RPBE gives a Si dangling bond (backed by one Ge, one O and one Si) near the interface of HfO2/SiO2 on Si0.75Ge0.25(001) strained to Si (0.6 Å into the Si0.75Ge0.25 from interface 1, the upper (001) face of Si0.75Ge0.25 against SiO2, total charge 0, reaction: among the atoms of Si-Cl + H2O, a step that breaks Si-Cl and O-H and forms Si-O, Hf-Cl and O-H) (remark: one path at one site in one model; a more direct path may be much lower; not checked against measurements) an energy at the top of the reaction barrier, taking the isolated uncharged passivated site plus H2O in vacuum as zero of 2.94 eV.